Computed values

Compound & Symmetry & System & Theory & Remark & Result \\
\hline
monoclinic Sc4GeS2 & P21/m & neutral V_Sc center (next to 2 Ge, 3 S and 1 Sc), 28-atom supercell & HSE & - & density of states within about 0.4 eV of the Fermi level 0.450 states/eV per atom \\
orthorhombic La2Au3Cu & Pmm2 & neutral La_Au center (next to 3 Au), 24-atom supercell & r2SCAN+SOC & - & density of states within about 0.4 eV of the Fermi level 0.705 states/eV per atom \\
orthorhombic Ba4AsSe2 & Cmcm & Al_As center, 25% Al substitution & GAM & - & density of states within about 0.4 eV of the Fermi level 0.535 states/eV per atom \\
Ag2NiGaF8 & Cmmm & - & GGA-PBEsol & - & density of states within about 0.4 eV of the Fermi level 0.497 states/eV per atom; spin polarisation near the Fermi level 0.70 %; shear modulus (Hill average) 12.84 GPa; Young's modulus (Hill average) 36.32 GPa; largest spin moment on one atom 1.103 μB; Poisson's ratio (Hill average) 0.414 \\
triclinic SrPt5Sb & P-1 & neutral Pt_Sb center, 42-atom supercell & WC & - & density of states within about 0.4 eV of the Fermi level 0.753 states/eV per atom \\
hexagonal Nb2Fe3Co & P63/mmc & Zn_Fe center, substitution level 1/18 & GGA-PBEsol & - & density of states within about 0.4 eV of the Fermi level 1.300 states/eV per atom; spin polarisation near the Fermi level 4.13 %; net spin moment of the cell 13.52 μB; largest spin moment on one atom 1.154 μB \\
Pd3AgCu4In4 & P3m1 & - & AM05 & - & density of states within about 0.4 eV of the Fermi level 0.332 states/eV per atom \\
trigonal PdNi3Au3In3 & P3m1 & - & r2SCAN+rVV10 & - & density of states within about 0.4 eV of the Fermi level 0.513 states/eV per atom \\
hexagonal NbWMo2Te8 & P-6m2 & - & r2SCAN+rVV10 & - & density of states within about 0.4 eV of the Fermi level 0.300 states/eV per atom \\
In4Ga3AlSe8 & P-42m & neutral In vacancy, 32-atom cell & DFT-LDA & doubtful: a reported test of magnetic order or of stability may not show what is said of it & density of states within about 0.4 eV of the Fermi level 0.248 states/eV per atom \\
monoclinic Sc10Sb3As5Se2 & Pm & - & GGA-PBEsol & - & density of states within about 0.4 eV of the Fermi level 0.293 states/eV per atom; energy of mixing from Sc5Sb4Se and Sc5As4Se in the I4/m structure 24.56 meV/atom \\
rhombohedral HfW2C2 & R-3m & P_C center, substitution level 1/14 & HSE & - & density of states within about 0.4 eV of the Fermi level 0.336 states/eV per atom \\
trigonal Ta5W2CN6 & P3m1 & Nb_Ta center (site 3 of 5), 20% Nb substitution & GGA-PBEsol & - & density of states within about 0.4 eV of the Fermi level 0.304 states/eV per atom \\
Ti2C & Fd-3m & - & r²SCAN & - & density of states within about 0.4 eV of the Fermi level 0.496 states/eV per atom \\
trigonal ordered Ba0.5Ca0.5PtGa & P-3m1 & Mg_Ca center, substitution level 1/4 & HSE & - & density of states within about 0.4 eV of the Fermi level 0.485 states/eV per atom \\
orthorhombic Ta3MoAsP3 & Amm2 & - & HSE & - & density of states within about 0.4 eV of the Fermi level 0.273 states/eV per atom; shear modulus (Hill average) 136.2 GPa; Young's modulus (Hill average) 337.7 GPa; Poisson's ratio (Hill average) 0.240 \\